DFT results

compound & space group & system & functional & remark & energy of dissociatively adsorbed CO$_{2}$ with adjacent fragments, using the r²SCAN functional [eV] \\
\hline
HfTiN & Cmmm & (100) surface & r2SCAN meta-GGA & on (100), next to Hf and Ti & -4.55 \\
(010) TlPb$_{3}$Se$_{4}$ surface & No. 65 & - & r2SCAN meta-GGA & on the TlPbSe2 side of (010), C next to Se, O to Pb and Se & 2.62 \\
(116) ScInSn surface & No. 141 & - & r2SCAN meta-GGA & on (116), C next to Sc, O to Sc and Sn & -1.68 \\
(201) TiFeNi$_{6}$ surface & No. 123 & - & r2SCAN meta-GGA & on (201), C next to Ni, O to Ni and Ti & -2.25 \\
Re3Co & P63/mmc & (0001) surface & r2SCAN meta-GGA & on (0001), C next to Re, O to Co and Re & -2.21 \\
(110) La$_{2}$MgSi$_{2}$ surface & No. 127 & - & r2SCAN meta-GGA & on (110), nearest to Mg and Si & -4.37 \\
(101) Er$_{3}$NiSn$_{2}$ surface & No. 62 & - & r2SCAN meta-GGA & on (101), C next to Er and Ni, O to Er & -5.33 \\
(0001) Sn$_{3}$Se$_{4}$ surface & No. 166 & - & r2SCAN meta-GGA & on (0001), C nearest to Se, O to Se and Sn & 2.76 \\
(10$\bar{1}$4) BaInSn surface & No. 194 & - & r2SCAN meta-GGA & on (10−14), C next to Ba, O to Ba and In & -0.65 \\
CaCu4Sn2 & I4/mcm & (310) surface & r2SCAN meta-GGA & on (310), C next to Cu, O to Ca and Cu & -1.83 \\
(0001) CoSn-type FeSn surface & - & - & r2SCAN meta-GGA & on the Fe3Sn side of (0001), next to Fe & -1.10 \\
(210) Ni$_{2}$Si surface & No. 62 & - & r2SCAN meta-GGA & on (210), C next to Ni, O to Ni and Si & -1.03 \\
(0001) ZrFe$_{6}$Sn$_{6}$ surface & No. 191 & - & r2SCAN meta-GGA & on (0001), C next to Fe, O to Fe and Sn & -0.01 \\
Er2Cu3Si & Pmm2 & (102) surface & r2SCAN meta-GGA & on the CuSi side of (102), next to Cu and Er & -2.93 \\